Computed values

Q: What does LC-ωPBE-D3(BJ)/SMD//B3LYP-D4 give for H₃O⁺-assisted cleavage of the Ge–O bond by HF in water for the Ge(OH)₃-OGeH₃ cluster model of GeO₂ (3 additional explicit water molecules, 1 M preassociated etchant, alternative associative pathway, not the lowest path found) (remark: this method missed its lab check)?
A: The effective activation Gibbs energy at 25 °C (maximum rise above the lowest preceding minimum, reactants included) is 44.9 kJ mol⁻¹.

Q: What does ωB97M-V/SMD//B3LYP-D4 give for Ge-Ge bond oxidation by aqueous peracetic acid (Ge cluster model Ge(GeH₃)F₂-GeH₃) (3 extra explicit H2O, [etchant] = 1 M, one-step oxidation, not the lowest path found) (remark: this method missed its lab check; ωB97M-V's barriers for Ge and SiGe are far above those from measured etch rates)?
A: The effective activation Gibbs energy at 25 °C (maximum rise above the lowest preceding minimum, reactants included) is 113.2 kJ mol⁻¹.

Task: estimate the r²SCAN-D4/SMD//B3LYP-D4 result for the OH⁻-induced splitting of the Si–N bond of the water-solvated silicon nitride cluster Si(NH₂)₂(OH)-NHSiH₃ (1 further explicit water, etchant at 1 mol/L, associative path) (remark: this method missed its lab check; with so few waters the separated reactants lie too high, so the etchant seems too reactive; ωB97M-V's Si-N barriers are far below those from measured etch rates).
Answer: effective activation Gibbs energy at 25 °C (maximum rise above the lowest preceding minimum, reactants included) 53.5 kJ mol⁻¹ and log10 k (Eyring, per bond, k in s⁻¹, 25 °C, 1 M etchant) 3.4

Q: What does ωB97M-V/C-PCM//B3LYP-D4 give for acid hydrolysis of the Si–N bond in the silicon nitride cluster model Si(OH)₃-N(SiH₃)₂ by H₃O⁺ in aqueous solution (extra explicit waters: 3, etchant: 1 M, mechanism: associative) (remark: this method missed its lab check; ωB97M-V's Si-N barriers are far below those from measured etch rates)?
A: The effective activation Gibbs energy at 25 °C (maximum rise above the lowest preceding minimum, reactants included) is 56.0 kJ mol⁻¹ and the log10 k (Eyring, per bond, k in s⁻¹, 25 °C, 1 M etchant) is 3.0.